LAK on r²SCAN geometries run on amorphous ternary oxide containing gallium and zinc in a mole ratio of 5 to 1, O atom (bonded to 3 Ga; 2.96 Å from the defect) at interstitial H (charge -1; as a hydroxyl; nearest metals Ga at 2.4 Å, Ga at 2.6 Å, Ga at 2.6 Å, Ga at 2.8 Å and Zn at 2.8 Å) (remark: such values missed their lab check; a learned potential made the glass; it may ionize in a larger cell; metals trap two of the electrons, and in HSE06 such forms are almost never as stable as charge +1; includes a lasting rearrangement of the glass; the sign means little, as η is near 1) finished: quadrupole coupling C_Q of ¹⁷O = -4.17 MHz
DFT-PBEsol run on Pca2₁ HfO2, (101)-oriented film, ε = -3% (biaxial), monodomain, x1 along the long cell axis, x3 along P referenced to fluorite (remark: not checked against measurements) finished: elastic constant C11 = 444 GPa, elastic constant C22 = 387 GPa, elastic constant C33 = 394 GPa, elastic constant C23 = 142 GPa, elastic constant C13 = 142 GPa, elastic constant C12 = 198 GPa
DFT-PBEsol run on Mo2N in I41/amd, randomly placed N vacancies, 6.2 per 100 lattice sites, or 19% of the N sites (remark: the perfect host distorts too; even the perfect host changes shape in PBEsol, so it may not keep this structure) finished: shortest distance from N to the nearest N = 2.77 Å, shortest distance from N to the nearest Mo = 2.05 Å, shortest distance from Mo to the nearest Mo = 2.64 Å
r²SCAN ΔSCF on r²SCAN+rVV10 geometries run on distorted, bare (100) slab of cubic TaN, surface N atom (bonded to 5 Ta; level with the surface's top heavy atom; one of 4 alike) (remark: its lab check passed, but had no case like this; the thin slab distorts; the surface is metastable, as it has a lower form; the slab is probably too thin, so it may be 0.4 eV off) finished: core-level N 1s binding energy (from the Fermi level, calibrated to one measured line) = 397.65 eV, core-level N 1s binding-energy shift (relative to the substrate's own line) = -0.78 eV, initial-state part of the N 1s shift (relative to the substrate's own line) = -0.60 eV, final-state (screening) part of the N 1s shift (relative to the substrate's own line) = -0.18 eV
DFT-HSE06 run on 4H-SiC, F-N pair (F_{i}–N_{C}), 4H polytype, charge +1, spin 1/2, on the quasi-cubic site of C, about Cs symmetry, nucleus: Si with 4 C at 1.87 to 1.91 Å, 2.44 Å from the atom with the most spin (remark: this charge is never the stable one; the isotropic part lacks core polarization) finished: principal ²⁹Si hyperfine value (smallest in size) = -20.6 MHz, principal ²⁹Si hyperfine value (middle in size) = -20.7 MHz, principal ²⁹Si hyperfine value (largest in size) = -21.5 MHz
DFT-HSE06 run on monoclinic ZrO2, zirconium–oxygen divacancy (V_{Zr}–V_{O}), charge -1, spin 1/2, on the O site with 3 Zr at a mean 2.09 Å, about C1 symmetry, nucleus: Zr with 7 O at 2.02 to 2.29 Å, 2.15 Å from the atom with the most spin (remark: this charge is never the stable one; the isotropic part is numerically unsure by about 3 MHz; the isotropic part lacks core polarization) finished: isotropic ⁹¹Zr hyperfine coupling a = 12.9 MHz
DFT-r2SCAN run on a Si dangling bond (backed by three O) with added H near the interface of SiO2 on Si(001) (model 3), 3.6 Å into the amorphous SiO2 from interface 2 (remark: one site in one model; shallow levels aren't counted; a lower structure may be missing) finished: stable charge across the gap of Si = 0.00 e
PBE0-D3(BJ) run on the gas-phase reaction vtms → CH3CHCH2 + Si(CH3)2, vtms: vinyltrimethylsilane, SiC5H12 (remark: not checked against measurements) finished: reaction enthalpy at 298 K = 266.0 kJ/mol, reaction entropy at 298 K and 1 bar = 172 J/(mol K)
r²SCAN with semicore states run on amorphous InGaZnO4 quenched at 270 K/ps, Zn atom (bonded to 5 O at 1.95 to 2.13 Å), quenched, defect-free, sample ID 6 (remark: such values missed their lab check; a learned potential made the glass) finished: quadrupole coupling C_Q of ⁶⁷Zn = 28.6 MHz
r²SCAN+rVV10 run on bare TiN(100), Mo(C6H6)2 adsorbed on a full inhibitor layer of acetic acid (bound by AcOH → C2H3O2* + ½ H2; 5.6 per nm²), 1.78 nm² cell finished: shortest distance from the molecule's Mo to an inhibitor's H = 3.24 Å, height of the precursor's Mo above the undisturbed layer's top heavy atom = 2.9 Å, net Bader charge of the adsorbed molecule = 0.06 e
r²SCAN+rVV10 on rescaled r²SCAN geometries run on TiAl3 in I4/mmm, F trapped at a vacancy of Al, the lowest of the inequivalent Al sites, F next to 2 Ti and 2 Al (remark: not checked against measurements) finished: binding energy of interstitial F to the vacancy (positive if they attract, without zero-point energy) = 1.83 eV, binding energy of interstitial F to the vacancy (positive if they attract, with zero-point energy from r2SCAN) = 1.86 eV
r²SCAN-D4//ωB97X-D3(BJ) run on the gas-phase dissociative ionization e⁻ + BCl2(OiPr) → BCl(OiPr)⁺ + Cl + 2 e⁻ (remark: not checked against measurements) finished: thermochemical threshold energy at 0 K = 11.41 eV